First-principles data

an α-In2Se3-type monolayer of Ga2Se3, at -4% biaxial strain, uniform polarization reversal at fixed lattice, starting with the fourfold metal below and sixfold above, s is the path length over all atoms; r²SCAN+rVV10 (remark: not checked against measurements); energy relative to the start at s = 2.01 Å: 102.8 meV per 5-atom cell; energy relative to the start at s = 2.23 Å: 102.6 meV per 5-atom cell